We ran r2SCAN+rVV10 on Fm-3m SnTe(110) on Fd-3m Si(110) and found that its work of separation is 1.33 J/m², its shortest distance across is 2.57 Å and its interface dipole is -0.553 eV.
When cubic HfO₂(110) with an IrF₃(101̄4) overlayer is calculated with r2SCAN+rVV10, the work of separation is 3.18 J/m², the shortest distance across is 2.02 Å and the interface dipole is 2.61 eV.
We ran HSE06+SOC on an InAlN (18.75% In)/GaN heterostructure, pseudomorphic on GaN(0001) and found that its electron barrier from the first layer into the second is -0.311 eV, its computed first layer's gap is 3.67 eV and its computed second layer's gap is 3.22 eV.
We ran r2SCAN+rVV10 on IrO₂(101) with a Ti₆O(101̄0) overlayer and found that its work of separation is 6.55 J/m², its shortest distance across is 1.89 Å and its contact potential is -2.12 eV.
We ran r2SCAN+rVV10 with HSE06 band edges on the CoAl(110)/Al-terminated γ-LiAlO2-structured LiAlO₂(101) interface and found that its electron barrier is 2.86 eV.
When a film of LaCuO₂(011̄2) on KCuO₂(010) is calculated with r2SCAN+rVV10 with HSE06 band edges, the valence offset (film less substrate) is 1.28 eV and the conduction offset (film less substrate) is 2.15 eV.
When FeCo₃Al₂ (P3̄m1) is calculated with r²SCAN, the shear modulus is 117 GPa and the Young's modulus is 292 GPa.
We ran r2SCAN+rVV10 on P-3m1 PtSe2(0001) on C2/c Nb2O5(100), fit 2 and found that its shortest distance across is 2.93 Å and its interface dipole is -0.221 eV.